YPSe2S2 (No. 2) (calculated at 600 K) was studied in r2SCAN+rVV10, where its median mean free path of heat carriers equals 15 nm, its median v_g of heat-carrying phonons equals 1.9 km s⁻¹ and its τ_median of heat-conducting phonons equals 7.4 ps.
wurtzite-stannite Cu2MnSiS4 was studied in r2SCAN and PBEsol+U, where its frequency of the strongest IR mode equals 490 cm⁻¹, its intensity of the strongest infrared line equals 527 km/mol, its total infrared intensity equals 2216 km/mol and its maximum polar LO phonon wavenumber equals 533 cm⁻¹.